Calculated properties

Task: estimate the DFT (r2SCAN) result for CoInGa2(BO3)4 (R-3).
Answer: net moment 0.0 μB/atom

Task: estimate the HSE06+D3 result for In2SnS (I-42d).
Answer: theoretical band gap 0.4 eV

Task: estimate the DFT (r2SCAN) result for Pd8Zr33N30 (R32).
Answer: volume 13 Å³/atom

Task: estimate the r2SCAN+rVV10 result for the (001) surface of RbHf6Si6Sb4Te2 (I4/mmm).
Answer: surface energy 0.4 J/m2